Crystal; Symmetry; System; Method; Remark; Result
ScGaSb2; R-3m; zinc-on-gallium substitution (Zn_Ga), Zn doping level: 25%; WC; -; N(E) within ~0.4 eV of E_F 0.653 states/eV per atom
GaAl2Sb3; Cm; neutral Sb vacancy (site 1 of 4), 36-atom cell, from the pure elements; r2SCAN meta-GGA; doubtful: it includes the strain energy of another functional's geometry; formation enthalpy 3.42 eV